Simulation summary

bare C54-TiSi2(001), C atom (bonded to H, C and N) of intact adsorbed pyridine, coverage 0.64 per nm² by r2SCAN ΔSCF on r2SCAN+rVV10 geometries (remark: its lab check passed, but had no case like this; the thin slab distorts; the surface is metastable, as it has a lower form) → binding energy E_b of the carbon 1s level with respect to the Fermi energy after calibration to one experimental line 284.82 eV
clean Rh(111), C atom (in C6H18N3Si; bonded to 3 H and N; C-N 1.45 Å) of reacted SiH(NMe2)3 (split into C6H18N3Si (on Rh) and H (on Rh)), coverage = 1.01/nm2 by RPBE ΔSCF on r2SCAN+rVV10 geometries (remark: its lab check passed, but had no case like this; other products may be lower; the hole is probably overscreened in this small cell) → binding energy E_b of the carbon 1s level with respect to the Fermi energy after calibration to one experimental line 285.44 eV
bare Mo(110), C atom (bonded to 3 H and C) of intact adsorbed RuCpEt(CO)2, coverage 0.89 per nm² by RPBE ΔSCF on r2SCAN+rVV10 geometries (remark: its lab check passed, but had no case like this) → binding energy E_b of the carbon 1s level with respect to the Fermi energy after calibration to one experimental line 284.64 eV
bare β-Si3N4(0001), C atom (bonded to 3 H and C) of intact adsorbed acetic acid, coverage 0.67 per nm² by r2SCAN ΔSCF on r2SCAN+rVV10 geometries (remark: its lab check passed, but had no case like this; the surface is metastable, as it has a lower form; at best metastable, as a reacted form is lower) → C 1s XPS peak position on a binding-energy scale zeroed at the adsorbate-free surface's vacuum level and calibrated with one measured line 290.40 eV
silanol-terminated SiO₂ (α-cristobalite, (101) face) with 4.9 single ≡Si–OH sites per nm², C atom (in a molecule with no bond to the surface; bonded to 2 C and S) of intact adsorbed PhSH, coverage = 0.61/nm2 by r2SCAN ΔSCF on r2SCAN+rVV10 geometries (remark: its lab check passed, but had no case like this) → C 1s XPS peak position on a binding-energy scale zeroed at the adsorbate-free surface's vacuum level and calibrated with one measured line 291.15 eV
clean Cu(111), C atom (in C5MoO5; bonded to O and Mo; one of 3 alike) of the adsorbed product of the step Mo(CO)6 → Mo(CO)5* + CO*, coverage = 1.14/nm2 by RPBE ΔSCF on r2SCAN+rVV10 geometries (remark: its lab check passed, but had no case like this; the product may have lower forms) → binding energy E_b of the carbon 1s level with respect to the Fermi energy after calibration to one experimental line 285.87 eV
bare RuAl(110), C atom (bonded to 3 H and C; C-C 1.53 Å; one of 2 alike) of intact adsorbed GaEt3, coverage 1.00 per nm² by r2SCAN ΔSCF on r2SCAN+rVV10 geometries (remark: its lab check passed, but had no case like this; partly dissociated, with a bond stretched by over 18%; at best metastable, as a reacted form is lower) → binding energy E_b of the carbon 1s level with respect to the Fermi energy after calibration to one experimental line 284.55 eV
clean Si(100)-p(2×2) with buckled dimers, C atom (in C4H10AlO; bonded to 3 H and Al) of reacted AlMe2(OiPr) (split into C4H10AlO (on Si) and CH3 (on Si)), coverage = 0.85/nm2 by HSE06 ΔSCF on r2SCAN+rVV10 geometries (remark: its lab check passed, but had no case like this; other products may be lower) → C 1s XPS peak position on a binding-energy scale zeroed at the adsorbate-free surface's vacuum level and calibrated with one measured line 289.06 eV